{"compound": "SrCaO2", "space_group": "P4/mmm", "method": "HSE06", "lowest zone-center optical phonon frequency (negative if imaginary) [cm^-1]": 149.0}
{"compound": "AuPbBi", "space_group": "F-43m", "system": "constrained to the AuSnBi lattice", "method": "rev-vdW-DF2", "lowest zone-center optical phonon frequency (negative if imaginary) [cm^-1]": 80.22}